Simulation summary

* monoclinic ZrO2 [P21/c], Sc on Zr's site next to interstitial H, charge +1, spin 1/2, about C1 symmetry, nucleus: O with 3 Zr at 2.06 to 2.17 Å, 2.8 Å from the atom with the most spin: DD-PBE0 on HSE06 geometries (remark: a lower, rearranged state exists) isotropic ¹⁷O hyperfine coupling a -3.72 MHz, axial ¹⁷O hyperfine coupling b (A∥ = a + 2b) -5.02 MHz, quadrupole coupling eQVzz/h of ¹⁷O 0.63 MHz, net spin on the atom (in its Voronoi cell) 0.028 electrons
* NO* scission (→ N* + O*) on HfSi(210), Si-terminated, with lattice parameters b < c < a: optB88-vdW//rev-vdW-DF2 (remark: the same calculation in rev-vdW-DF2 missed its lab check) activation barrier from the adsorbed reactant 0.43 eV
* m-hafnium oxide, fluorine-scandium pair (F_O–Sc_Hf), charge +1, spin 1/2, on the O site with 3 Hf at a mean 2.08 Å, about C1 symmetry, nucleus: O with 3 Hf at 2.05 to 2.12 Å, 2.72 Å from the atom with the most spin: HSE06 principal ¹⁷O hyperfine value (smallest in size) 2.16 MHz, principal ¹⁷O hyperfine value (middle in size) 2.55 MHz, principal ¹⁷O hyperfine value (largest in size) -17.6 MHz, core-polarization part of the isotropic ¹⁷O hyperfine coupling 5.52 MHz
* cubic Y2O3 [Ia-3], Ni on Y's site, on the Y site with 6 O neighbours at a mean 2.28 Å, net spin 0 μB at charge +1 and 1 μB at charge 0: DD-r2SCAN + one-dimensional multiphonon theory with HSE06 coupling (remark: the host also self-traps holes; from an extrapolated curve; such values missed their lab check badly, and real capture can be far faster) direct multiphonon capture cross-section at 300 K (hole capture at charge 0) 1.5e-16 cm²
* Mo(110) with 0.5 ML O in threefold hollows, (2×1), band of the antisymmetric C-H stretch of CH3 bonded to N (3 modes per cell) at the reacting site after the step SiMe3(NMe2) → SiMe3* + NMe2*, 1.1 nm² per periodic cell: r2SCAN+rVV10 (remark: not checked against measurements; the product may have lower forms) infrared intensity (per cell, field normal to the surface) 6.7 km/mol
* amorphous Al2O3 with 7.2 OH per nm², N atom (bonded to 2 C and W, and to Al of the surface) of intact adsorbed W(NtBu)2(NMe2)2, coverage 0.45 per nm²: HSE06 ΔSCF on r2SCAN+rVV10 geometries (remark: its lab check passed, but had no case like this; one small patch, and a learned potential made the glass; the surface is metastable, as it has a lower form; at best metastable, as a reacted form is lower) core-level N 1s binding energy (from the vacuum level of the adsorbate-free surface, calibrated to one measured line) 403.65 eV
* cleavage of SiH₃Cl* into SiH₂Cl* + H* on a TaSi₂(101̄2) slab terminated by Si and pre-covered by 7.9 CH₃ per nm², slab cell with a surface area of 1.53 nm²: rev-vdW-DF2 (remark: this method missed its lab check on clean surfaces' barriers; the surface itself rearranges; an adsorbed state may be short-lived; it may split as it lands; the layer has a lower arrangement that the search missed) activation barrier from the adsorbed reactant 0.08 eV
* Ruddlesden-Popper Sr3Ti2O7, (001) film at 0% biaxial strain, space group I4/mmm, the ideal Ruddlesden-Popper cell's axes a ≤ b: PBEsol (remark: the same calculation in r2SCAN+rVV10 missed its lab check; r2SCAN+rVV10 missed a lab check of how strain shifts anatase's soft mode) soft-mode share of the ionic permittivity along a 0.56, soft-mode share of the ionic permittivity along b 0.56
* reaction AlH(Cp)* → Al(Cp)* + H* on Al/Cu-terminated η2-CuAl(001) (axes b < c < a): rev-vdW-DF2 (remark: this method puts whole depositions too far uphill) reaction energy (each species adsorbed separately) 0.35 eV
* acetic acid adsorbed on graphite(0001), coverage 0.77 per nm², intact: r2SCAN+rVV10 deformation energy of the surface 0.00 eV, deformation energy of the adsorbate 0.00 eV, interaction energy of the deformed adsorbate and surface -0.36 eV, nonlocal dispersion term of the adsorption energy -0.24 eV
* β-gallium oxide [No. 12], sulfur-vacancy pair (S_O–V_Ga), charge -3, on the Ga site with 4 O at 1.84 to 1.87 Å, the Ga site with 4 O at 1.84 to 1.87 Å, the Ga site with 4 O at 1.84 to 1.87 Å and the O site with 3 Ga at 1.84 to 1.94 Å, atom: S with 2 Ga at 2.23 Å and 1 O at 2.88 Å, part of the defect: HSE06 ΔSCF on r2SCAN geometries (remark: such values missed their lab check, which had only other elements) core-level S 2p binding-energy shift (relative to S on O's site at charge 0) -2.02 eV
* perovskite SrZrO3 with 1 Zn for Sr in 8 formula units, stress-free, space group Pm, pseudocubic axes a ≤ b ≤ c, single domain at 0 K and fixed strain: r2SCAN+rVV10 with PBEsol's Born charges and ε∞ (remark: this method missed its lab check; the cell is polar, so this may be a frozen ferroelectric's response) lowest principal static permittivity 27.5, middle principal static permittivity 30.5, highest principal static permittivity 33.2